Computed values

borosilicate glass with an atomic ratio B:Si = 4:15 (modeled as Si₃₀B₈O₇₂), one H2O molecule, at one cell's bottleneck, in a ring of 6 Si, 4 B and 10 O atoms, centred 1.55 Å from the nearest atom of the undisturbed glass, closest contact H to O 1.86 Å by r2SCAN on r2SCAN+rVV10 geometries (remark: not checked against measurements; the glass is a bond-switching model; a lower path may be missing) => E_a for permeation (highest transition state on the easiest route through the glass vs. the free gas) 0.31 eV, diffusion barrier (highest point on the lowest-barrier path through the glass, relative to the lowest-energy site) 0.95 eV